Calculated properties

Crystal & Space group & System & Theory & Remark & Result \\
\hline
rhombohedral CuNiIrBa (11-20) & R3m & 8.4 Å thin film & DFT (LDA) & - & average DOS within approximately ±0.2 eV of the Fermi level 1.104 states/eV per atom \\
trigonal Ag3Pd2Mg4 & P-3m1 & Zn atom occupying a Mg lattice site (next to 7 Ag, 4 Mg and 3 Pd), site fraction 1/16 & DFT-PBEsol & - & average DOS within approximately ±0.4 eV of the Fermi level 0.343 states/eV per atom \\
Ba2Sr3Al5Sn & P-6m2 & Cd substituting for Al (3-fold site), 1 in 20 & DFT-HSE06 & doubtful & average DOS within approximately ±0.4 eV of the Fermi level 0.285 states/eV per atom \\
FePt4Zn & P4/mmm & - & DFT-HSE06 & doubtful: it includes the strain energy of another functional's geometry & ΔE_f -0.5 eV atom⁻¹ \\
KRb3AuBr2Cl & Pm & - & DFT-r2SCAN & - & atomic volume 39 A^3/atom \\
cubic GaZnIrTi & F-43m & - & DFT-HSE06 & - & calculated E_g (direct) 1.108 eV \\
Al3GaSn4Te4 & Pm & - & HSE06+D3(BJ) & - & ΔE_f -0.2 eV atom⁻¹ \\
tetragonal ZrMn2Ge2 (100) & I4/mmm & 3.8 Å thin film & DFT (LDA) & doubtful: it includes the strain energy of another functional's geometry & surface energy γ 2.2 J m-2 \\
Sc5CuSe8 & F-43m & - & DFT-HSE06 & - & calculated bandgap 1.9 eV \\
tetragonal CuPdV2 & P4/mmm & neutral Cu monovacancy, 32-atom supercell & DFT-r2SCAN & - & average DOS within approximately ±0.4 eV of the Fermi level 0.978 states/eV per atom \\
Ni4InSn6 & I-42m & (001) surface, 4.7 Å film & DFT-HSE06 & - & average DOS within approximately ±0.2 eV of the Fermi level 0.380 states/eV per atom \\
orthorhombic Sn2Pb3S4Se & Imm2 & neutral interstitial Pb, 30-atom supercell, referenced to the pure elements & DFT-r2SCAN & - & formation energy E_f 1.7 eV \\
rhombohedral AlZnPdBa & R3m & - & DFT-r2SCAN & - & average DOS within approximately ±0.4 eV of the Fermi level 0.661 states/eV per atom \\
L12 Pd3Fe & - & Mo atom occupying a Fe lattice site, site fraction 1/8 & MS-PBEl & - & average DOS within approximately ±0.4 eV of the Fermi level 0.811 states/eV per atom; spin polarization around the Fermi energy -38.41 %; maximum spin magnetic moment on a single atom 3.538 μB \\
orthorhombic TaSr2RbO5 (010) & Immm & 9.4 Å thin film & DFT-r2SCAN & - & electron affinity χ 3.0 eV \\
monoclinic CrLa2O6 & C2/c & N atom occupying an O lattice site (site 3 of 3), site fraction 1/24 & optB88-vdW & - & calculated gap between the highest occupied and lowest unoccupied levels 0.645 eV \\
tetragonal OsMnV2 & P4/mmm & - & DFT-r2SCAN & - & cell parameter a 2.928 angstrom; unit-cell parameter c 5.891 angstrom; density ρ 11.41 g cm⁻³; mean nearest-neighbour (NN) spacing 2.514 angstrom; average distance from V to its 14 nearest neighbors 2.710 angstrom \\
tetragonal In2PdRh & P4/mmm & neutral antisite Pd on the In sublattice, 32-atom supercell & DFT-r2SCAN & - & average DOS within approximately ±0.4 eV of the Fermi level 0.417 states/eV per atom \\
CsI2Br & Pnma & (010) surface, 13.1 Å film & DFT-HSE06 & - & ionization potential 6.5 eV \\
ScHfIrPd & F-43m & (110) surface, 11.5 Å film & DFT-r2SCAN & - & surface energy γ 1.5 J m-2 \\
orthorhombic In2S3 (010) & Fddd & 8.0 Å thin film & PET-OMAD-S (machine-learned potential) & - & surface energy γ 0.3 J m-2 \\
monoclinic PbGe2F6 & C2/m & - & OFR2 & doubtful: it includes the strain energy of another functional's geometry & ΔE_f -2.1 eV atom⁻¹ \\
LaAl2C2 & P-3m1 & - & DFT-r2SCAN & - & average DOS within approximately ±0.2 eV of the Fermi level 0.240 states/eV per atom \\
orthorhombic InKSe & Cmcm & - & DFT-HSE06 & - & calculated E_g (direct) 0.573 eV; orientationally averaged effective hole mass (harmonic average) 0.121 m_e \\